Computed values

We ran GGA-PBE on V4Cr3Sn (Im-3m) and found that its formation energy is 0.09 eV/atom.

When Ga2HfO5 (Cmcm) is calculated with r2SCAN meta-GGA, the computed band gap is 4.17 eV.